Computed values

When rhombohedral YPd$_4$CuIn$_2$ intermetallic [R$\bar{3}$m] is calculated with DFT-r2SCAN, the electronic density of states at the Fermi level N(E$_F$) is 0.39 per eV per atom.